As4Mn5 (Cmc2_1, #36), (130) face by r²SCAN => work function Φ 4.60 eV
BaFeO3 (I4/mmm), (111) surface by r²SCAN => work function Φ 4.27 eV
Ge3MoZr4 (I4/mcm, #140), (100) face by DFT-LDA => work function Φ 3.97 eV
Ge2Rh2Th (I4/mmm, #139), (105) face by r²SCAN => work function Φ 3.77 eV